## Mo2(PO4)3 (P1)
r²SCAN+U results
average Bader volume per Mo atom: 9.9 Å3
average Bader volume per P atom: 2.8 Å3
average Bader volume per O atom: 16.2 Å3

## Zr6AuAl (P4/mmm)
r²SCAN results
average Bader volume per Zr atom: 18.9 Å3
average Bader volume per Au atom: 29.6 Å3
average Bader volume per Al atom: 24.2 Å3

## beta-MgSO4
r²SCAN results
average Bader volume per Mg atom: 4.9 Å3
average Bader volume per S atom: 3.3 Å3
average Bader volume per O atom: 14.9 Å3

## EuLu2F8 (C2/m)
r²SCAN results
average Bader volume per Eu atom: 17.9 Å3
average Bader volume per Lu atom: 11.1 Å3
average Bader volume per F atom: 12.5 Å3